Task: estimate the GGA-PBEsol result for Zn2Hg2SeS3 (space group P1) (using the Zn2Cd2SeS3 cell parameters).
Answer: wavenumber of the lowest-lying optical phonon at the Brillouin zone centre (negative if imaginary) 26.46 cm^-1